Calculated properties

DFT (r2SCAN) gives a (111)-oriented surface of Mo2BC (molybdenum boron carbide) (space group Cmcm, #63) a WF of 4.48 eV. DFT (r2SCAN) predicts that Ba2La2O5 (space group Pbam, #55) has a mass per unit volume of 5.76 g/cm3, a decomposition energy ΔE_d (compound minus competing phases) of 58 meV atom⁻¹ and a cohesion energy of 6.13 eV per atom. DFT (PBEsol) gives Fe2IrGa (space group F-43m, #216) a ρ_el-ph (T = 300 K, lowest-resistivity direction) of 9.16 micro-ohm cm, an average phonon-limited current spin polarization of 68 %, a magnitude of the average transport spin polarization (electron–phonon scattering only) of 68 % and a maximum spin polarization of the phonon-limited current over all directions of 68 %. DFT (r2SCAN) gives Ge5Te6 (space group P-31c, #163) a magnetization M of 0.00 μB per atom. G0W0 with spin-orbit coupling gives Be2TeSe (space group I-42d, #122) a calculated band gap E_g of 3.40 eV. DFT (r2SCAN) predicts that Pt5CdP (space group P4/mmm) has a cell volume per atom of 15.7 Å^3/atom. r2SCAN, harmonic gives pyrite-type MgSe2 (space group Pa-3, #205) a r2SCAN phonon cutoff frequency ω_max of 296 cm⁻¹, a r2SCAN frequency of the softest cell-doubling mode (imaginary shown as negative) of 61 cm⁻¹ and a r2SCAN upper-to-lower edge frequency ratio of the lowest phonon band gap (1 if no gap) of 1.393. Boltzmann transport at a constant relaxation time (r2SCAN's bands fitted to HSE06's, with spin-orbit coupling) gives Cd5OS4 (space group I-4m2, #119) (temperature: 900, bands: hse06, doping: 19) a Seebeck coefficient at 900 K and a hole concentration of 10¹⁹ cm⁻³ in the constant relaxation time approximation of 538 μV K⁻¹, a m*_cond (10¹⁹ holes/cm³, 900 K) of 1.48 m0, a hole Fermi-surface complexity factor (carrier density 10¹⁹ cm⁻³, T = 900 K) of 1.8, a peak thermoelectric power factor (PF) for holes at 900 K with a constant relaxation time of 10 fs of 43.5 μW/(cm K²), a p-type PF_max (best axis, 900 K, τ = 10 fs) of 58.3 μW/(cm K²) and a peak σS² along the most favourable axis relative to σS² along the least favourable axis at equal p-type doping (900 K) of 4.2. r2SCAN+rVV10 gives the (122) surface of Cd4Te3Se (space group Pmm2) a surface formation energy of 0.39 J m⁻². DFT (r2SCAN) predicts that D022 hafnium trialuminide has an enthalpy of formation of -0.42 eV per atom. DFT (r2SCAN) predicts that Sc5Se7 (space group C2/m, #12) has a ρ_el-ph (T = 300 K, lowest-resistivity direction) of 46.35 micro-ohm cm. r2SCANh predicts that Sc2W3O12 (space group Pbcn) has a static dielectric constant κ of 7.2. r2SCAN+rVV10 predicts that YInTe2 (space group R-3m, #166) has an enthalpy of formation of -1.14 eV per atom. DFT (r2SCAN) gives a Sm2Mo2C3(20-1) slab (space group C2/m, #12) a WF of 2.51 eV. linear response in PBEsol predicts that Ga4Se3S2 (space group C2/m, #12) has an electron-phonon mass enhancement parameter λ of 0.50. Boltzmann equation in r2SCAN gives Ba2Sr2CaTi5O15 (space group Pm, #6) a highest-to-lowest directional ratio of lattice thermal conductivity κ_l at room temperature obtained by solving the BTE with r2SCAN force constants of 2.20, a minimum over directions of the lattice thermal conductivity κ_l at room temperature from r2SCAN Boltzmann transport of 1.82 W m⁻¹ K⁻¹, a ⟨Γ/ω⟩ (phonon BTE, r2SCAN, 300 K) of 5.68 % and an average lattice thermal conductivity at room temperature (r2SCAN) of 3.03 W m⁻¹ K⁻¹. DFT (r2SCAN) predicts that Fe2CoAl (space group Immm, #71) has an enthalpy of formation of -0.24 eV per atom. DFT (r2SCAN) gives ZnTi4N3 (space group P6_3/mmc, #194) a bulk modulus of 200 GPa. r2SCANh, of the electrons alone, at long wavelengths predicts that Mg6SiO8 (space group Fm-3m, #225) has a linear birefringence of 0.000 and an index of refraction (n) of 1.677. Boltzmann equation in r2SCAN gives CaBiO3 (space group R3, #146) a proportion of κ_L due to wave-like phonon tunnelling at room temperature (Boltzmann equation, r2SCAN) of 12.00 %, a highest-to-lowest directional ratio of lattice thermal conductivity κ_l at room temperature obtained by solving the BTE with r2SCAN force constants of 1.15, a minimum over directions of the lattice thermal conductivity κ_l at room temperature from r2SCAN Boltzmann transport of 3.31 W m⁻¹ K⁻¹, a ⟨Γ/ω⟩ (phonon BTE, r2SCAN, 300 K) of 3.50 % and an average lattice thermal conductivity at room temperature (r2SCAN) of 3.64 W m⁻¹ K⁻¹. r2SCAN+rVV10 predicts that NaZn2InTe4 (space group I-4, #82) has a mass per unit volume of 5.01 g/cm3, a decomposition energy ΔE_d (compound minus competing phases) of 57 meV atom⁻¹ and a cohesion energy of 2.72 eV per atom. Boltzmann equation in r2SCAN+U gives perovskite YTiO3 (remark: without scattering by spins) a lattice thermal conductivity anisotropy κ_max/κ_min at room temperature (r2SCAN+U) of 1.09, a lattice thermal conductivity along the least conductive direction at room temperature (r2SCAN+U) of 5.83 W m⁻¹ K⁻¹ and a Tr(κ_ph)/3 at room temperature from the phonon Boltzmann equation at the r2SCAN+U level of 6.03 W m⁻¹ K⁻¹. DFT (r2SCAN) gives BeGeSbP (space group Cc, #9) a cell volume per atom of 21.1 Å^3/atom. DFT (r2SCAN) gives Y3GaO6 (space group R-3, #148) a magnetization M of 0.00 μB per atom. hybrid DFT (HSE06) predicts that ZnPdF6 (space group R-3, #148) has a calculated minimum direct energy gap of 3.79 eV. r2SCAN+rVV10 predicts that Bi7Ta3O18 (space group P1, #1) has a magnetization M of 0.00 μB per atom. r2SCAN+rVV10 gives La2CoGaO6 (space group C2/m, #12) an enthalpy of formation of -2.84 eV per atom. DFT (r2SCAN) gives a Li2Y4InGe4(60-1) slab (space group C2/m, #12) a surface formation energy of 1.04 J m⁻². r2SCANh predicts that Ca3Ga3SbSi2O14 (space group P321, #150) (remark: without LO-TO splitting) has a highest optical phonon frequency at Γ of 1009 cm⁻¹. DFT (PBEsol) gives an orthorhombic palladium monogermanide(111) slab a surface formation energy of 1.23 J m⁻². DFT (r2SCAN) gives Li2BaPb3 (space group P6/mmm, #191) a bulk modulus of 32 GPa. r2SCAN+U gives Mg2Co3O8 (space group P-1, #2) (remark: without scattering by spins) a κ_L along a at room temperature (BTE, r2SCAN+U) of 22.02 W m⁻¹ K⁻¹, a b-axis lattice thermal conductivity κ_l at room temperature from Boltzmann transport theory at the r²SCAN+U level of 22.21 W m⁻¹ K⁻¹, a c-axis lattice thermal conductivity at room temperature from the Boltzmann transport equation with r2SCAN+U of 16.39 W m⁻¹ K⁻¹, a largest eigenvalue of κ_lat (r2SCAN+U, phonon BTE, T = 300 K) of 22.24 W m⁻¹ K⁻¹ and an average κ_L at room temperature without isotope scattering (r2SCAN+U, phonon BTE) of 19.19 W m⁻¹ K⁻¹.